Simulation summary

Calculations on a surface Ta atom (bonded to 10 Ta, and to 2 C and 2 O of the adsorbate; level with the adsorbate-free surface's top heavy atom; one of 2 alike) beside intact adsorbed Mo(CO)6 on uncovered (110) face of tantalum (adsorption density 0.81 nm⁻²) with r2SCAN ΔSCF on r2SCAN+rVV10 geometries (remark: its lab check passed, but had no case like this) yield a core-level Ta 4f7/2 binding energy (from the Fermi level, calibrated to one measured line) of 22.41 eV, a core-level Ta 4f7/2 binding-energy shift (relative to the substrate's own line) of 0.84 eV, an initial-state part of the Ta 4f7/2 shift (relative to the substrate's own line) of 0.77 eV and a final-state (screening) part of the Ta 4f7/2 shift (relative to the substrate's own line) of 0.07 eV.